First-principles data

B2GP-PLYP-D3(BJ)//ωB97X-D3(BJ) predicts that the gas-phase dissociative electron attachment e⁻ + AsH2(NEtMe) → AsH(NEtMe) + H⁻ (remark: not checked against measurements) has a thermochemical reaction threshold ΔE(0 K) of 2.22 eV.

r2SCAN-D4//ωB97X-D3(BJ) predicts that the gas-phase dissociative ionization e⁻ + Si(NH2)(OMe)2 → Si(OMe)2 + NH2⁺ + 2 e⁻ (remark: not checked against measurements) has a thermochemical reaction threshold ΔE(0 K) of 13.66 eV.

B2GP-PLYP-D3(BJ)//ωB97X-D3(BJ) predicts that the gas-phase dissociative electron attachment e⁻ + GaH(OMe) → GaH⁻ + OCH3 (remark: not checked against measurements) has a thermochemical reaction threshold ΔE(0 K) of 2.35 eV.

B2GP-PLYP-D3(BJ)//ωB97X-D3(BJ) gives the gas-phase dissociative electron attachment e⁻ + SiH2(OMe)2 → SiH(OMe)2 + H⁻ (remark: not checked against measurements) a thermochemical reaction threshold ΔE(0 K) of 3.43 eV.

ωB97M-V//ωB97X-D3(BJ) gives the gas-phase dissociative ionization e⁻ + GaMePh → GaPh⁺ + CH3 + 2 e⁻ (remark: not checked against measurements) a thermochemical reaction threshold ΔE(0 K) of 9.02 eV.

B2GP-PLYP-D3(BJ)//ωB97X-D3(BJ) predicts that the gas-phase dissociative electron attachment e⁻ + Mo(EtCp)2H2 → Mo(EtCp)H2 + EtCp⁻ (remark: not checked against measurements) has a thermochemical reaction threshold ΔE(0 K) of 3.77 eV.

CCSD(T)//ωB97X-D3(BJ) predicts that the gas-phase dissociative ionization e⁻ + Zr(OEt) → Zr + OEt⁺ (rearranged) + 2 e⁻ (remark: not checked against measurements; an atom's spin-orbit lowering may be too small) has a thermochemical reaction threshold ΔE(0 K) of 11.27 eV.

B2GP-PLYP-D3(BJ)//ωB97X-D3(BJ) gives the gas-phase dissociative ionization e⁻ + LaH(OMe)2 → La(OMe)2 + H⁺ + 2 e⁻ (remark: not checked against measurements) a thermochemical reaction threshold ΔE(0 K) of 16.22 eV.

PBE0-D3(BJ)//ωB97X-D3(BJ) predicts that the gas-phase ion-pair formation e⁻ + SiMe(OEt)3 → SiMe(OEt)2⁺ + OEt⁻ + e⁻ (remark: not checked against measurements) has a thermochemical reaction threshold ΔE(0 K) of 9.27 eV.

B2GP-PLYP-D3(BJ)//ωB97X-D3(BJ) gives the gas-phase ion-pair formation e⁻ + TeH(SMe) → Te(SMe)⁺ + H⁻ + e⁻ (remark: not checked against measurements; a ground state's spin is unsure) a thermochemical reaction threshold ΔE(0 K) of 10.06 eV.

ωB97M-V//ωB97X-D3(BJ) gives gas-phase negative ion formation via e⁻ + V(O)H → VO⁻ + H (remark: not checked against measurements) a thermochemical reaction threshold ΔE(0 K) of 1.46 eV.

PBE0-D3(BJ)//ωB97X-D3(BJ) predicts that the gas-phase dissociative electron attachment e⁻ + RuCpEt(CO) → RuEt(CO) + Cp⁻ (remark: not checked against measurements) has a thermochemical reaction threshold ΔE(0 K) of 2.28 eV.